Within r2SCAN, Mo2NbZr (P4/mmm, #123) is found to have a width of the hyperbolic region of 0.00 eV and a ⟨ε2^inter⟩ (800–2500 nm) of 40.

Zn3AuNi4 (Pmma, #51) was studied in r2SCAN, where its width of the hyperbolic region equals 0.00 eV and its ⟨ε2^inter⟩ (800–2500 nm) equals 39.

Within r2SCAN, Ba3Ca2Mg7 (R-3m) is found to have a width of the hyperbolic region of 0.00 eV and a ⟨ε2^inter⟩ (800–2500 nm) of 37.

In3Zn2Ba3 (C2/m, #12) was studied in r2SCAN, where its width of the hyperbolic region equals 0.00 eV and its ⟨ε2^inter⟩ (800–2500 nm) equals 33.